DFT results

DFT-LDA gives a 2D sheet of trigonal HfSTe in P3m1 (1 layer) an E_vac − EF of 4.98 eV.
GGA-PBE predicts that a slab cut parallel to the (010) plane of GePt2Si (about 12 Å thick (on the ordered crystal's own axes), with Pb for the outermost Ge) has an E_vac − EF of 4.06 eV.
GGA-PBE gives the tetragonal IrLaP(110) surface in I41md (7.3 Å film) an E_vac − EF of 3.15 eV.
GGA-PBE gives the point defect I_Te in a sheet of indium monotelluride (InTe) (25% I) (remark: doubtful) an E_vac − EF of 4.13 eV.
GGA-PBEsol gives the cubic CuNiSi(110) surface in F-43m (5.7 Å film) an E_vac − EF of 4.75 eV.
PBEsol+SOC predicts that a slab cut parallel to the (001) plane of MoW (about 13 Å thick ({110} on the underlying cubic axes), with Ta for the outermost Mo) has an E_vac − EF of 4.87 eV.
GGA-PBEsol predicts that a (101)-oriented surface of tetragonal cupric oxide (CuO) in P42/mmc (5.0 Å film) has an E_vac − EF of 5.62 eV. Measurements on CuO (C2/c) find a work function of 5.34 eV (photoelectric threshold of semiconductor, surface possibly not fully clean).
GGA-PBE predicts that the anti-NiAs-type niobium nitride(10-10) surface (7.7 Å film) has an E_vac − EF of 3.61 eV. In the lab, NbN (phase not stated) shows a work function of 3.92 eV.